DFT results

At the r2SCAN+rVV10 level, the added Al atom (originally bonded to 5 F) carrying 1 py (py = pyridine) on α-AlF3(01-12) with one extra AlF3 formula unit (1.92 nm² supercell) (remark: a state may be metastable) shows a Bader charge q of the aluminum atom of 2.63 e, a total Bader charge on the ligands of 0.09 e, a Δz(Al), outward positive of -0.49 Å, a minimum Al-surface bond length of 1.83 Å and a number of bonds still linking the Al atom to the surface of 5.
According to LAK, Ti-site Al in the TiN(111)/o-phase Hf0.5Zr0.5O2/TiN(111) capacitor enriched in O by 5.6 atoms/nm² (outermost electrode layer at interface 1, site coordinated by 3 N + 3 O, 6.3×10¹³ cm⁻²) (remark: one site in one model) has a charge state of the Al atom by Bader charge partitioning of 2.56 e.
According to r2SCAN+rVV10, a top Al atom (originally bonded to 3 F and 3 O) carrying 1 I (the surface has 1 F fewer) on fluorinated α-Al2O3(0001) with 10.2 F/nm² (reconstructed surface, 1.37 nm² cell) (remark: the starting site has a lower form; the surface has many rebuilt forms, and lower ones may exist) has a Bader charge q of the aluminum atom of 2.57 e, a Δz(Al), outward positive of -0.07 Å, a minimum Al-surface bond length of 1.74 Å and a number of bonds still linking the Al atom to the surface of 5.
At the LAK level, Al-substituted Ti site in an a-HfO2 layer stack contacted by TiN(001) electrodes (outermost electrode layer at interface 1, site coordinated by 5 N + 1 O, 8.6×10¹³ cm⁻²) (remark: one site in one model) shows a charge state of the Al atom by Bader charge partitioning of 2.56 e.
At the hybrid DFT (HSE06) level, Al on N's site in a stack of amorphous HfO2 and amorphous SiO2 between TiN(001) electrodes with 1.7 more O per nm² (2.3 Å from the electrode's outer plane at interface 1 (with the amorphous HfO2), at a site bonded to 5 Ti, 8.6×10¹³ per cm²) (remark: one site in one model; the defect moves or rebonds away from this site; includes another atom's leaving its site) shows a charge state of the Al atom by Bader charge partitioning of 2.50 e.
At the r2SCAN+rVV10 level, an Al_W center in 2H-tungsten diselenide [P63/mmc, No. 194] (remark: this charge state isn't settled) shows a Bader charge on Al for defect charge state q = -1 of 2.27 e.
According to DFT (r2SCAN), an Al_Si center in α-silicon nitride [P31c, No. 159] (6c Wyckoff site, 4 N neighbors, mean distance 1.73 Å) has a Bader charge on Al for defect charge state q = -1 of 2.53 e.
At the DFT (r2SCAN) level, an Al_i center in hafnium oxide [Pca21, No. 29] shows a Bader charge on Al for defect charge state q = +3 of 2.58 e, a Bader charge on Al for defect charge state q = +1 of 1.85 e and a Bader charge on Al for defect charge state q = -1 of 1.93 e.